Calculated properties

compound  case  method  remark  result
clean rutile TiO2(110)  ordered monolayer of the phosphonic acid C11H25O3P (R-PO(OH)2 → RPO3H* + H*, R = undecyl, H* on a surface anion)  r2SCAN+rVV10 on rev-vdW-DF2 geometries  not checked against measurements; sensitive to the slab's thickness; a small difference, which magnifies errors; at one density or more, protons moved, so the layer isn't quite the equation's product  differential reaction energy per molecule from 2.61 to 3.49 molecules/nm² (negative = favorable) -2.8 eV
bare Pt(111)  ordered monolayer of the alkyne C8H6 (R-C≡CH → RCC* + ½ H2, R = phenyl)  BEEF-vdW on rev-vdW-DF2 geometries  not checked against measurements; a small difference, which magnifies errors  differential reaction energy per molecule from 3.75 to 4.28 molecules/nm² (negative = favorable) 0.5 eV